HSE12 run on SrSn2Se3, (010)-oriented slab, thickness ≈ 11 Å, indices referred to the ordered cell, Te substituted for the outermost Se finished: ionization potential = 4.86 eV
SG4 run on SrCaCr2O8 (I-4m2, no. 119), (100) surface plane, 3.7 Å thick finished: ionization potential = 6.92 eV
DFT-LDA run on PdSnSe4 (P2/m, no. 10), atomically thin sheet, 1-layer slab finished: ionization potential = 5.79 eV
r²SCAN run on Cd3ZnS4 (R3m, no. 160), (11-20) surface plane, 10.1 Å thick finished: ionization potential = 6.22 eV